DFT results

At the DFT (PBEsol) level, a neutral Mo-on-vanadium antisite (next to 4 Mo, 4 Pd and 6 V) in PdMo2V3 in P4/mmm (24-atom cell, μ_i = μ_i(pure element)) shows an E_form of 0.50 eV.